Computed values

We ran GGA-PBEsol on Vac(Si)⁰ (next to 2 Ge and 2 Si) in ordered Ge₀.₂₅Si₀.₇₅ (P2/m, monoclinic) (supercell of 32 atoms) (remark: doubtful) and found that its net spin moment of the cell is 0.487 μB and its largest spin moment on one atom is 0.080 μB.

When Vac(Ga)⁰ (site 2 of 5) in InGa₅P₂As₄ (P3m1, trigonal) (supercell of 36 atoms) is calculated with GGA-PBE (remark: doubtful), the net spin moment of the cell is 0.000 μB and the largest spin moment on one atom is 0.000 μB.

When Vac(Na)⁰ (4-fold site) in disodium chromate (Cmcm, orthorhombic) (supercell of 28 atoms) is calculated with GGA-PBE, the net spin moment of the cell is 1 μB and the largest spin moment on one atom is 0.074 μB.

We ran GGA-PBE on Bi(Sn) in SnGeSi₂O₈ (Pmmm, orthorhombic) (on 1 of 4 sublattice sites) (remark: doubtful: the moment doesn't fit the electron count, so bands are partly filled on this k-mesh) and found that its net spin moment of the cell is 0.781 μB and its largest spin moment on one atom is 0.166 μB.

We ran AM05 on Au(Co) (next to 6 Co and 6 Cu) in Co₂CuAg (P6̄m2, hexagonal) (25% Au doping) (remark: doubtful) and found that its net spin moment of the cell is 4.862 μB.

We ran r²SCAN+rVV10 on Ti(Sc) in ScInAlN₃ (P3̄m1, trigonal) (on 1 of 8 sublattice sites) (remark: doubtful: the moment doesn't fit the electron count, so bands are partly filled on this k-mesh) and found that its net spin moment of the cell is 0.874 μB and its largest spin moment on one atom is 0.464 μB.

When In substituting for Sr in cubic SrF2 (Fm-3m) (1 in 8) is calculated with WC, the net spin moment of the cell is 1 μB and the largest spin moment on one atom is 0.342 μB.

When Vac(Cd)⁰ in Cd₃Zn₃TeS₂Se₃ (P31m, trigonal) (supercell of 36 atoms) is calculated with PBE0 (remark: doubtful), the net spin moment of the cell is 2 μB.

When In substituting for Ti (site 2 of 2) in HfZrTi2O8 (Pm) (1 in 4) is calculated with GGA-PBEsol, the net spin moment of the cell is 1 μB and the largest spin moment on one atom is 0.135 μB.

We ran PW91 on In substituting for Sn in ilmenite-type MgSnO3 (R-3) (1 in 8) and found that its net spin moment of the cell is 0.998 μB and its largest spin moment on one atom is 0.095 μB.

We ran BLYP on Sb(S) in alpha-NaFeO2-type potassium bismuth sulfide (on 1 of 14 sublattice sites) (remark: doubtful: the moment doesn't fit the electron count, so bands are partly filled on this k-mesh) and found that its net spin moment of the cell is 0.501 μB and its largest spin moment on one atom is 0.085 μB.

When In(Ti) in Ba₂ZrTiO₆ (Pmm2, orthorhombic) (on 1 of 4 sublattice sites) is calculated with PBE+U (remark: doubtful: the moment doesn't fit the electron count, so bands are partly filled on this k-mesh), the net spin moment of the cell is 0.862 μB and the largest spin moment on one atom is 0.083 μB.